DFT results

B3LYP-D4/C-PCM with 12 explicit outer waters gives [MoCl₄(H₂O)₂]⁻(aq) (octahedral quartet, three unpaired electrons) an average Mo–Cl bond length of 2.474 Å, a mean Mo–O(H2O) bond length of 2.170 Å, a n_HB donated to outer-shell waters of 4 and a number of hydrogen bonds donated to the solute by outer-shell water molecules of 7.
B3LYP-D4/C-PCM with 12 explicit outer waters gives aqueous [MoCl(OH)(H2O)4]⁺ (octahedral, quartet) an average Mo–Cl bond length of 2.432 Å, an average Mo–OH bond length of 2.058 Å, a mean Mo–O(H2O) bond length of 2.184 Å, a n_HB donated to outer-shell waters of 8 and a number of hydrogen bonds donated to the solute by outer-shell water molecules of 5.
B3LYP-D4/C-PCM with 12 explicit outer waters predicts that the water-solvated [MoOCl(OH)₂(H₂O)₂] complex (octahedral, S = 1/2) has an average Mo–Cl bond length of 2.467 Å, a ⟨r(Mo–O_oxo)⟩ of 1.687 Å, an average Mo–OH bond length of 1.948 Å, a mean Mo–O(H2O) bond length of 2.239 Å, a n_HB donated to outer-shell waters of 5 and a number of hydrogen bonds donated to the solute by outer-shell water molecules of 5.